Computed values

Calculations on monoclinic Ir2P5O12 in C2/m with SevenNet-0 (machine-learned potential) yield an E_form of -1.2 eV atom⁻¹.

Calculations on spinel ZnGa2O4 with WC (remark: doubtful: it includes the strain energy of another functional's geometry) yield an E_form of -1.9 eV atom⁻¹.

Calculations on TiSHI in R3m with LDA (remark: doubtful: it includes the strain energy of another functional's geometry) yield an E_form of -1.1 eV atom⁻¹.

With r2SCAN, we obtain for rhombohedral MgZnSe2 in R3m an E_form of -1.1 eV atom⁻¹.

With PBEsol, we obtain for rhombohedral Hf3Zr3PtNi in R3 an E_form of -0.3 eV atom⁻¹.

Calculations on tetragonal InBiV2O8 in I-4 with GAM yield an E_form of -1.7 eV atom⁻¹.

With r2SCAN, we obtain for orthorhombic B4NP2As in Pmm2 an E_form of -0.2 eV atom⁻¹.

Calculations on tetragonal MgScZn in P4/nmm with HSE06 yield an E_form of -0.2 eV atom⁻¹.

Calculations on monoclinic Sr2Mg2SiSn in P2_1/m with LAK (remark: doubtful: it includes the strain energy of another functional's geometry) yield an E_form of -0.4 eV atom⁻¹.

With LDA, we obtain for orthorhombic PbMg2ZnTe4 in Pmm2 an E_form of -0.5 eV atom⁻¹.

Calculations on trigonal Sn3S5Te in P31m with rev-vdW-DF2 yield an E_form of -0.4 eV atom⁻¹.

Calculations on In5GaP4Sb2 in Pm with PET-OMAD-S (machine-learned potential) yield an E_form of -0.1 eV atom⁻¹.